Computed values

formula; symmetry; method; result
Cs2CaMnI6; P-3m1, no. 164; r2SCAN+U+rVV10; "electron density-of-states effective mass 1.9 m0; effective density of states at the conduction band edge at 300 K 6.5e+19 cm⁻³; energy offset of the next same-spin conduction band 0.26 eV; hole eff. mass 1.3 m0; density of states effective mass of holes 3.1 m0; effective DOS Nv (T = 300 K) 1.4e+20 cm⁻³"
K4La3BiS8; R-3m; r2SCAN+rVV10; "electron density-of-states effective mass 1.4 m0; effective density of states at the conduction band edge at 300 K 4.1e+19 cm⁻³; energy distance from the lowest conduction band to the next 0.00 eV; hole eff. mass 2.1 m0; density of states effective mass of holes 8.1 m0; effective DOS Nv (T = 300 K) 5.8e+20 cm⁻³"
Y2MnSe4; Fd-3m, no. 227; r2SCAN+rVV10; "electron density-of-states effective mass 0.45 m0; effective density of states at the conduction band edge at 300 K 7.7e+18 cm⁻³; energy offset of the next same-spin conduction band 0.37 eV; hole eff. mass 0.96 m0; density of states effective mass of holes 1.4 m0; effective DOS Nv (T = 300 K) 4.3e+19 cm⁻³"
CsKPo; P4/nmm, no. 129; r2SCAN+rVV10; "electron density-of-states effective mass 0.24 m0; effective density of states at the conduction band edge at 300 K 2.9e+18 cm⁻³; energy distance from the lowest conduction band to the next 0.96 eV; hole eff. mass 2.0 m0; density of states effective mass of holes 4.2 m0; effective DOS Nv (T = 300 K) 2.1e+20 cm⁻³"
KBe2CrF8; R-3; r2SCAN+U; "electron density-of-states effective mass 35 m0; effective density of states at the conduction band edge at 300 K 5.3e+21 cm⁻³; energy offset of the next same-spin conduction band 0.00 eV; energy offset to the CBM of the other spin channel 0.82 eV; density of states effective mass of holes 26 m0; effective DOS Nv (T = 300 K) 3.3e+21 cm⁻³"
Rb2NiP2; Cmcm, no. 63; r2SCAN+rVV10; "electron density-of-states effective mass 2.7 m0; effective density of states at the conduction band edge at 300 K 1.1e+20 cm⁻³; energy distance from the lowest conduction band to the next 0.14 eV; hole eff. mass 1.5 m0; density of states effective mass of holes 5.2 m0; effective DOS Nv (T = 300 K) 3e+20 cm⁻³"
La4Co3MnO12; P-1; r2SCAN+U; "electron density-of-states effective mass 2.3 m0; effective density of states at the conduction band edge at 300 K 8.5e+19 cm⁻³; energy offset of the next same-spin conduction band 0.10 eV; energy offset to the CBM of the other spin channel 1.03 eV; hole eff. mass 0.49 m0; density of states effective mass of holes 0.69 m0"
PbBe2(PO4)2; P21/c; DFT (r2SCAN); "electron density-of-states effective mass 2.7 m0; effective density of states at the conduction band edge at 300 K 1.1e+20 cm⁻³; energy distance from the lowest conduction band to the next 0.03 eV; hole eff. mass 8.3 m0; density of states effective mass of holes 14 m0; effective DOS Nv (T = 300 K) 1.3e+21 cm⁻³"
Lu2Ge2O7; C2/m; DFT (r2SCAN); "electron density-of-states effective mass 0.41 m0; effective density of states at the conduction band edge at 300 K 6.7e+18 cm⁻³; energy distance from the lowest conduction band to the next 2.14 eV; hole eff. mass 4.0 m0; density of states effective mass of holes 7.8 m0; effective DOS Nv (T = 300 K) 5.5e+20 cm⁻³"
CaTcF6; R-3; DFT (r2SCAN); "electron density-of-states effective mass 42 m0; effective density of states at the conduction band edge at 300 K 6.8e+21 cm⁻³; energy offset of the next same-spin conduction band 0.00 eV; hole eff. mass 38 m0; density of states effective mass of holes 34 m0; effective DOS Nv (T = 300 K) 4.9e+21 cm⁻³"
Ba4FeGa2S6F4; Pnma, no. 62; DFT (r2SCAN); "electron density-of-states effective mass 6.8 m0; effective density of states at the conduction band edge at 300 K 4.4e+20 cm⁻³; energy offset of the next same-spin conduction band 0.00 eV; energy offset to the CBM of the other spin channel 1.50 eV; hole eff. mass 38 m0; density of states effective mass of holes 13 m0"
Tl4WF7; C2/m, no. 12; r2SCAN+U; "electron density-of-states effective mass 1.3 m0; effective density of states at the conduction band edge at 300 K 3.6e+19 cm⁻³; energy offset of the next same-spin conduction band 0.04 eV; hole eff. mass 45 m0; density of states effective mass of holes 16 m0; effective DOS Nv (T = 300 K) 1.6e+21 cm⁻³"